{"compound": "OH-covered SiO2 (101) surface (α-cristobalite model) with 4.9 (Si-O)3Si-OH groups per nm²", "system": "etch step (*O)2SiF2 + HF(g) → (*O)SiF3 + *OH (HF breaking the Si-O back bond, with a neighbouring group of the surface as the proton's relay; once the site has reacted with 1 HF), 1.63 nm² slab cell", "method": "RPBE//r²SCAN+rVV10", "remark": "not checked against measurements", "adsorption energy before reaction (negative if bound) [eV]": -0.25, "reaction energy (from the separated reactants to the product) [eV]": -0.30}